Computed values

crystal & system & functional & remark & result \\
\hline
bilayer of GaSe-type GaInS2 (S-In-Ga-S from the bottom) on ZrS2 in AbC BaaB stacking & stacking order: bottom → top, anions: uppercase, in-plane lattices: strained to match & HSE06 on r²SCAN+rVV10 geometries & not checked against measurements & calculated band gap 1.91 eV \\
Li-Al co-doped wurtzite ZnO with 4.17% Li and 4.17% Al on the cation sites & zero external stress, single Zn44Li2Al2O48 SQS cell, concerted ferroelectric switching via layered hexagonal geometry & HSE06 on r²SCAN+rVV10 geometries & - & calculated band gap (at the transition state) 2.71 eV \\
a bilayer of PtSSe (S-Pt-Se from the bottom) on PtSSe (Se-Pt-S from the bottom) in AcB CbA stacking & sites lettered from the bottom, anions in capitals & optB86b-vdW & not checked against measurements & calculated band gap 0.80 eV \\